Calculated properties

Q: What does r2SCAN+U give for AgCoF<sub>6</sub>Ra [F-43m, No. 216] (remark: without LO-TO splitting)?
A: The highest optical phonon frequency at Γ is 580 cm^-1.